First-principles data

## ZrBa5N4F2 (space group Amm2, No. 38), (100) slab, terminated by a half-occupied layer of BaF2, with Ba2N beneath, from the bulk band edges
r2SCAN results
ionization energy: 1.9 eV

## Ga2BaSb2 (space group Pnma, No. 62), (201) slab, Sb-terminated, with Ba and Ga beneath, from the bulk band edges
r²SCAN+rVV10 results
ionization energy: 3.8 eV